Calculated properties

Within rVV10, Mn2GeCl6 [C2/m] (spins up-down-up-down) is found to have a net spin moment of 0.00 μB per atom.
Within PBEsol+DMFT, WMn₂In [P4/mmm, tetragonal] is found to have a largest screened d-shell local moment in the paramagnetic phase of 0.751 Bohr magnetons, a maximum instantaneous local moment of a d shell of 2.070 Bohr magnetons and a mass enhancement m*/m of 1.826.